Calculated properties

AlTi<sub>2</sub> in I4/mmm, No. 139, zinc incorporated on the aluminum sublattice, 1 of 9 replaced / GGA-PBEsol / electronic DOS in a window of about ±0.4 eV centered on the Fermi energy 0.890 states/eV per atom
Pd4Te in P-421c, (101) surface, 7.9 Å film / LDA / electronic DOS in a window of about ±0.2 eV centered on the Fermi energy 0.801 states/eV per atom